Simulation summary

| Formula | Space group | Case | Theory | Result |
|---|---|---|---|---|
| monoclinic ReMoO6 | P2/m, #10 | - | PET-OMat-S (machine-learned potential) | bulk elastic modulus 150 GPa |
| tetragonal Sr2TiSnO6 | I4/m, #87 | biaxially strained by +2.4% in the (001) plane | HSE06 | computed Eg 4.3 eV |
| orthorhombic Ga2AlPAs2 | Imm2, #44 | biaxially strained by +0.5% in the (001) plane | GFN1-xTB (tight binding) | cell volume per atom 23 Å^3/atom |
| rhombohedral Ba2Zr2Hf3O12 | R-3, #148 | - | PET-OMat-S (machine-learned potential) | Hill-averaged shear modulus GH 62.02 GPa; Hill-averaged Young's modulus 159.2 GPa; elastic constant C11 261.4 GPa; elastic constant C12 108.0 GPa; elastic constant C13 72.57 GPa; elastic constant C33 139.9 GPa |